Calculations on titanium orthosilicate(100) surface (space group P-421m, no. 113) (6.6 Å thick film) with TM yield a calculated smallest direct gap of 2.364 eV.

Calculations on In3 Pd1 Ru2 Sc3 (space group P-62m, no. 189) with PET-OMAD-S (machine-learned potential) yield a lowest optical phonon at the zone centre (negative if imaginary) of 71.44 cm⁻¹.

Calculations on a neutral Ni-on-Zr antisite (6-fold site) in Zr10NiSnSb4 (space group C2) (32-atom cell, from the pure elements) with HSE (remark: doubtful: it includes the strain energy of another functional's geometry) yield a formation energy of 1.46 eV.

Calculations on Al4 Ni5 Sc1(110) surface (space group P4/mmm, no. 123) (6.1 Å thick film) with SG4 (remark: doubtful: it includes the strain energy of another functional's geometry) yield a surface energy of 1.76 J/m².

Calculations on P on the O site (site 1 of 4) in Ca1 Ga4 O7 (space group C2/c, no. 15) (1/14 substitution) with HSE (remark: doubtful: it includes the strain energy of another functional's geometry) yield a substitution energy of 5.69 eV.

Calculations on sodium hydride(001) surface (space group Fm-3m, no. 225) (11.9 Å thick film) with LDA yield an electron affinity of 1.09 eV.

Calculations on P on the S site in Mg1 S1 Te3 Zn3 (space group Amm2, no. 38) (1/4 substitution) with PET-OMAD-S (machine-learned potential) yield a substitution energy of 1.10 eV.

With GGA-PBEsol, we obtain for PtPd4Bi (space group C2/m) a lowest optical phonon at the zone centre (negative if imaginary) of 63.77 cm⁻¹.

Calculations on La on the Hf site (site 1 of 2) in Hf2 S8 Ta1 Zr1 (space group P2/m, no. 10) (1/4 substitution) with OFR2 (remark: doubtful: it includes the strain energy of another functional's geometry) yield a substitution energy of 1.33 eV.

With HSE, we obtain for a (11-20) film of Al1 Ca1 Cu2 (thickness ≈ 10 Å, Sn substituted for the outermost Al) a density of states within about 0.2 eV of the Fermi level of 0.281 states/eV per atom.

With PET-MAD-S 1.6 (machine-learned potential), we obtain for Au2 Cu2 Sb1 Sn1(100) surface (space group I4mm, no. 107) (6.2 Å thick film) a surface energy of 0.83 J/m².

With WC, we obtain for the (001) surface of Ba2MgO3 (space group C2/c) (12.5 Å film) a calculated smallest direct gap of 2.978 eV.

With GGA-PBEsol, we obtain for Co3 Fe1 Ni2(100) surface (space group C2/m, no. 12) (10.4 Å thick film) a mean distance to the nearest neighbour of 2.416 Å, a distance between the film's outermost nuclei of 8.617 Å and a shortest distance between two atoms of 2.400 Å.

Calculations on a neutral native Ag interstitial in Ag1 F6 Pt1 Rb1 (space group P312, no. 149) (simulation box of 27 atoms) with mBEEF (remark: doubtful) yield a net spin moment of the cell of 0.415 μB and a largest spin moment on one atom of 0.064 μB.

With HSE12s, we obtain for a neutral Cu monovacancy (next to 1 Au, 1 Cu, 1 Pd and 5 Sn) in Au3 Cu3 Pd1 Sn5 (space group Cm, no. 8) (simulation box of 36 atoms) a density of states within about 0.4 eV of the Fermi level of 0.330 states/eV per atom.

Calculations on BaSrCaLaTe4 (space group P2/m) with r²SCAN yield a density of 5.187 g/cm³, a mean distance to the nearest neighbour of 3.261 Å, a lattice constant a of 8.113 Å, a lattice constant b of 4.669 Å, a lattice constant c of 8.185 Å and a β of the conventional cell of 109.3 °.

Calculations on Ge2 La1 Ni2 Zr1(11-20) surface (space group P-3m1, no. 164) (4.2 Å thick film) with rev-vdW-DF2 (remark: doubtful: it includes the strain energy of another functional's geometry) yield a surface energy of 1.69 J/m².

Calculations on Ba1 O8 Sn3 Sr1 (space group Cm, no. 8) with r²SCAN yield a mean distance from Ba to its 6 nearest neighbours of 2.657 Å and a mean distance from Sr to its 6 nearest neighbours of 2.580 Å.

Calculations on a sheet of Ge1 S1 Se3 Zr1 (space group Cmc21, no. 36) (number of layers: 1) with rVV10 yield a cleavage energy of 0.42 J/m².

With LDA, we obtain for Ga1 Ge1 Ru6 (space group P-6m2, no. 187) (remark: doubtful: the average over energy may be far from the value at the Fermi level itself, and can even change the other way) a density of states within about 0.4 eV of the Fermi level of 1.284 states/eV per atom.

With B3LYP, we obtain for Rh on the Zr site in scheelite-type zirconium germanate (1/8 substitution) a calculated gap between filled and empty levels of 1.968 eV, a net spin moment of the cell of 1 μB and a largest spin moment on one atom of 0.638 μB.

Calculations on Pd1 Rh1 Ru12 (space group P2/m, no. 10) with MACE-MPA-0 (machine-learned potential) yield a shear modulus (Hill average) of 185.9 GPa, a Young's modulus (Hill average) of 462.3 GPa, a highest zone-centre vibration of the computed cell of 213.7 cm⁻¹, an energy of mixing from PdRu6 and RhRu6 in the R-3m structure of 8.447 meV/atom, a Poisson's ratio (Hill average) of 0.243 and a longitudinal speed of sound in a polycrystal of 6.772 km/s.

Calculations on Al on the Ga site in Ba2 Ga1 Sn6 (space group Fm-3m, no. 225) (1/4 substitution) with r²SCAN yield a substitution energy of 0.24 eV.

With MACE-MPA-0 (machine-learned potential), we obtain for Cr1 Ta3 (space group P4/mmm, no. 123) a volume of 16.5 Å³ per atom.